Simulation summary

| crystal | space group | method | remark | ΔEf [eV per atom] |
|---|---|---|---|---|
| IrGe2 | P6/mmm | HSE06 | - | 0.61 |
| InAgSn | P4/nmm | HSE06 | doubtful: it includes the strain energy of another functional's geometry | 0.07 |
| Pt3TeS3Se2 | P3m1 | vdW-DF2 | - | -0.36 |
| ordered CuGaS0.5Te1.5 | C2 | PBEsol | - | -0.31 |